Relaxed structures from a DFT study of the reaction O-H* + O-Ge(OH)3* → (O)2Ge(OH)2* + H2O (condensation; following O-H* + GeCl4 → O-GeCl3* + HCl and then O-GeCl3* + H2O → O-GeCl2(OH)* + HCl and then O-GeCl2(OH)* + H2O → O-GeCl(OH)2* + HCl and then O-GeCl(OH)2* + H2O → O-Ge(OH)3* + HCl; the grafted Ge is bonded to one O and two OH of the surface) on hydroxylated α-Al2O3(0001), with 15.3 bridging OH per nm²

They can include metastable forms, forms that only their symmetry keeps from distorting, and reference structures, such as a clean host or a free molecule. Many lattices were held, and may come from another functional. Learned potentials proposed many of the starting structures, and made any amorphous part.

A slab (49 Al, 1 Ge, 21 H and 86 O atoms), relaxed in r2SCAN+rVV10 with the first 35 atoms held:
157
Lattice="12.5758 0 0 -6.2879 10.891 0 0 0 22.5" pbc="T T F"
Al 0.001 0 6
Al 8.085 1.556 6
Al 3.594 3.112 6
Al -0.897 4.668 6
Al 7.187 6.224 6
Al 2.696 7.78 6
Al -1.796 9.335 6
O 11.002 0.59 6.137
O 1.299 1.069 6.137
O 3.871 1.453 6.137
O 6.511 2.146 6.137
O 9.383 2.625 6.137
O -0.621 3.009 6.137
O 2.019 3.702 6.137
O 4.892 4.181 6.137
O 7.464 4.565 6.137
O -2.472 5.258 6.137
O 0.401 5.737 6.137
O 2.972 6.121 6.137
O 5.612 6.814 6.137
O -4.091 7.293 6.137
O -1.519 7.677 6.137
O 1.121 8.369 6.137
O 3.994 8.848 6.137
O 6.565 9.233 6.137
O -3.37 9.925 6.137
O -0.498 10.404 6.137
O 2.074 10.788 6.137
Al 5.39 1.038 7.002
Al 0.899 2.594 7.002
Al 8.984 4.149 7.002
Al 4.492 5.705 7.002
Al 0.001 7.261 7.002
Al -4.49 8.817 7.002
Al 3.594 10.373 7.002
Al 2.695 0.518 7.278
Al 10.779 2.074 7.28
Al 6.29 3.63 7.278
Al 1.797 5.188 7.277
Al -2.695 6.743 7.278
Al 5.39 8.298 7.28
Al 0.9 9.855 7.28
O 4.276 0.067 8.279
O 6.788 0.559 8.279
O 9.599 0.933 8.279
O -0.216 1.623 8.282
O 2.296 2.112 8.272
O 5.109 2.486 8.275
O 7.871 3.177 8.281
O 10.382 3.669 8.279
O 0.613 4.043 8.276
O 3.377 4.733 8.276
O 5.89 5.226 8.275
O 8.702 5.598 8.278
O -1.115 6.291 8.276
O 1.399 6.785 8.278
O 4.209 7.155 8.277
O 6.97 7.846 8.277
O -3.095 8.339 8.275
O -0.283 8.713 8.278
O 2.478 9.403 8.282
O 4.989 9.894 8.279
O -4.776 10.267 8.277
Al 3.598 3.106 9.139
Al -0.902 4.667 9.148
Al 7.189 6.223 9.148
Al -1.8 9.335 9.149
Al 8.088 1.554 9.155
Al 2.7 7.785 9.163
Al 6.287 10.887 9.154
Al 5.391 1.035 9.61
Al 0.891 2.582 9.601
Al 8.981 4.148 9.612
Al 4.498 5.706 9.601
Al -0.004 7.273 9.598
Al -4.499 8.821 9.606
Al 3.592 10.372 9.616
O 2.201 3.582 10.442
O 0.211 5.633 10.444
O 2.972 6.347 10.445
O 8.362 0.123 10.465
O 11.186 0.484 10.47
O 1.111 0.959 10.461
O 3.867 1.675 10.457
O 6.695 2.033 10.467
O 9.201 2.523 10.471
O -0.607 3.239 10.477
O 4.703 4.072 10.456
O 7.461 4.789 10.461
O -2.282 5.142 10.468
O 5.798 6.701 10.459
O 8.293 7.187 10.455
O -1.527 7.9 10.454
O 1.305 8.248 10.475
O 3.8 8.739 10.472
O 6.56 9.457 10.461
O -3.187 9.815 10.46
O -0.683 10.294 10.465
Al 1.805 5.186 11.278
Al 2.692 0.515 11.389
Al 10.785 2.082 11.402
Al 6.288 3.628 11.39
Al -2.711 6.74 11.367
Al 5.385 8.297 11.391
Al 0.906 9.848 11.389
Al 12.55 0.019 11.724
Al 8.064 1.575 11.726
Al 3.573 3.121 11.702
Al -0.885 4.688 11.724
Al 7.157 6.242 11.715
Al -1.82 9.361 11.716
Al 2.663 7.774 11.764
H -0.621 6.943 12.521
O 4.228 7.31 12.55
O 6.934 0.437 12.6
O 9.607 1.117 12.575
O -0.416 1.544 12.63
O 2.43 2.011 12.584
O 5.103 2.663 12.567
O 7.656 3.097 12.626
O -2.008 3.576 12.628
O 3.152 4.66 12.566
O 6.031 5.112 12.599
H 3.891 5.293 12.638
O 8.704 5.77 12.562
O -1.312 6.253 12.587
O 1.576 6.632 12.643
O 6.764 7.764 12.619
O -2.959 8.229 12.586
H 7.516 8.383 12.638
O -0.28 8.858 12.555
O 2.263 9.313 12.632
O 5.132 9.779 12.601
O -4.77 10.437 12.564
O -2.225 10.877 12.622
H 4.815 0.604 12.656
H 0.35 2.143 12.673
H 8.406 3.718 12.657
O 0.651 4.307 12.66
H 3.027 9.916 12.66
H 7.301 0.157 13.444
H -1.591 3.292 13.448
H 6.398 4.838 13.444
H -2.613 7.982 13.447
H 5.489 9.494 13.447
H 9.765 1.375 13.484
H 2.773 1.775 13.451
H 5.244 2.929 13.477
H 8.839 6.049 13.468
H 4.39 7.446 13.484
H -0.083 9.039 13.475
H -4.6 10.682 13.474
Ge 1.282 5.423 13.893
H -0.802 6.058 14.398
O -0.035 5.911 14.98
O 2.476 5.005 15.125
H 2.042 5.17 15.973

A slab (49 Al, 1 Ge, 21 H and 86 O atoms), relaxed in r2SCAN+rVV10 with the first 35 atoms held:
157
Lattice="12.5758 0 0 -6.2879 10.891 0 0 0 22.5" pbc="T T F"
Al 0.001 0 6
Al 8.085 1.556 6
Al 3.594 3.112 6
Al -0.897 4.668 6
Al 7.187 6.224 6
Al 2.696 7.78 6
Al -1.796 9.335 6
O 11.002 0.59 6.137
O 1.299 1.069 6.137
O 3.871 1.453 6.137
O 6.511 2.146 6.137
O 9.383 2.625 6.137
O -0.621 3.009 6.137
O 2.019 3.702 6.137
O 4.892 4.181 6.137
O 7.464 4.565 6.137
O -2.472 5.258 6.137
O 0.401 5.737 6.137
O 2.972 6.121 6.137
O 5.612 6.814 6.137
O -4.091 7.293 6.137
O -1.519 7.677 6.137
O 1.121 8.369 6.137
O 3.994 8.848 6.137
O 6.565 9.233 6.137
O -3.37 9.925 6.137
O -0.498 10.404 6.137
O 2.074 10.788 6.137
Al 5.39 1.038 7.002
Al 0.899 2.594 7.002
Al 8.984 4.149 7.002
Al 4.492 5.705 7.002
Al 0.001 7.261 7.002
Al -4.49 8.817 7.002
Al 3.594 10.373 7.002
Al 2.696 0.517 7.279
Al 10.778 2.072 7.279
Al 6.291 3.629 7.277
Al 1.798 5.189 7.276
Al -2.694 6.745 7.278
Al 5.391 8.299 7.28
Al 0.898 9.855 7.281
O 4.274 0.069 8.275
O 6.788 0.56 8.273
O 9.598 0.931 8.279
O -0.217 1.623 8.284
O 2.293 2.114 8.275
O 5.109 2.489 8.272
O 7.872 3.179 8.279
O 10.384 3.666 8.281
O 0.612 4.042 8.28
O 3.379 4.734 8.279
O 5.895 5.229 8.276
O 8.705 5.599 8.277
O -1.113 6.287 8.276
O 1.399 6.779 8.282
O 4.21 7.154 8.277
O 6.972 7.849 8.28
O -3.094 8.341 8.273
O -0.283 8.708 8.278
O 2.478 9.401 8.281
O 4.99 9.893 8.279
O -4.778 10.271 8.278
Al 3.599 3.105 9.139
Al -0.903 4.668 9.142
Al 7.197 6.228 9.147
Al 8.084 1.551 9.157
Al 2.698 7.785 9.157
Al -1.8 9.338 9.155
Al 6.285 10.887 9.157
Al 5.39 1.032 9.61
Al 0.893 2.583 9.6
Al 8.982 4.146 9.607
Al 4.508 5.708 9.595
Al -0.009 7.271 9.607
Al -4.489 8.828 9.611
Al 3.584 10.371 9.616
O 2.2 3.593 10.448
O 2.982 6.35 10.449
O -1.535 7.888 10.45
O -0.685 10.292 10.445
O 8.351 0.117 10.461
O 11.185 0.477 10.47
O 1.104 0.973 10.476
O 3.868 1.683 10.451
O 6.699 2.036 10.457
O 9.192 2.517 10.464
O -0.612 3.222 10.491
O 4.717 4.075 10.451
O 7.473 4.796 10.461
O -2.283 5.14 10.467
O 0.21 5.616 10.455
O 5.802 6.706 10.459
O 8.3 7.19 10.461
O 1.307 8.239 10.478
O 3.808 8.737 10.465
O 6.569 9.463 10.47
O -3.19 9.82 10.462
Al 1.82 5.193 11.264
Al 2.697 0.533 11.415
Al 10.745 2.057 11.389
Al 6.312 3.635 11.383
Al -2.7 6.745 11.383
Al 5.391 8.303 11.389
Al 0.889 9.842 11.412
Al 12.56 0.026 11.729
Al 8.037 1.556 11.735
Al 3.628 3.114 11.702
Al -0.899 4.659 11.705
Al 7.161 6.25 11.71
Al -1.802 9.362 11.719
Al 2.676 7.789 11.751
O 5.155 2.661 12.533
O 6.9 0.434 12.586
O 9.579 1.091 12.556
O 2.512 2.04 12.634
O 7.669 3.099 12.622
O -2.046 3.56 12.603
O 3.188 4.667 12.557
O 6.041 5.117 12.595
H 3.917 5.319 12.576
O 8.689 5.797 12.602
O -1.289 6.214 12.556
O 1.556 6.641 12.625
O 4.228 7.305 12.553
O 6.768 7.773 12.62
O -2.942 8.23 12.597
H 7.515 8.396 12.648
O -0.278 8.935 12.597
O 2.282 9.315 12.618
O 5.141 9.778 12.602
H 3.036 9.929 12.638
O -4.773 10.489 12.604
O -2.229 10.883 12.591
H 4.81 0.601 12.672
O -0.504 1.514 12.663
H 1.719 2.582 12.717
H 8.437 3.695 12.655
O 0.635 4.27 12.706
H -0.1 7.986 12.666
H 0.109 2.241 12.801
H 7.142 0.069 13.442
H 6.426 4.816 13.423
H 5.52 9.5 13.441
H 9.766 1.269 13.478
H 5.324 2.757 13.469
H -1.741 3.297 13.475
H -1.494 6.136 13.494
H 8.717 6.207 13.47
H 4.377 7.508 13.478
H -2.6 8.118 13.488
H -4.565 10.871 13.46
Ge 1.163 5.499 13.887
H 3.046 4.617 14.645
O -0.179 6.019 14.933
O 2.312 5.025 15.129
H 0.09 5.909 15.852
